{"formula": "O diffusion along the coincidence interface of W(110) with N-terminated TiN(111)", "case": "matched at 14:13 surface cells, rotated by 0.8°, TiN strained by 0.8% and -2.2%", "xc": "r2SCAN meta-GGA", "remark": "this method missed its lab check; an idealized interface", "ΔE_sub of O relative to the most stable O state there [eV]": 0.00, "excess energy of O on an interstitial site over the most favorable O configuration there [eV]": 0.12}
{"formula": "O diffusion along the coincidence interface of Mo(110) with N-terminated wurtzite AlN(000-1)", "case": "matched at 6:5 surface cells, rotated by 19.5°, AlN strained by 1.4% and -0.6%", "xc": "RPBE", "remark": "the same calculation in r2SCAN missed its lab check; an idealized interface", "ΔE_sub of O relative to the most stable O state there [eV]": 0.00, "excess energy of O on an interstitial site over the most favorable O configuration there [eV]": 0.43}
{"formula": "O diffusion along the Σ11 (113)[1-10] symmetric tilt grain boundary in fcc Ag", "xc": "RPBE", "remark": "the same calculation in r2SCAN missed its lab check", "ΔE_sub of O relative to the most stable O state there [eV]": 0.49, "excess energy of O on an interstitial site over the most favorable O configuration there [eV]": 0.00}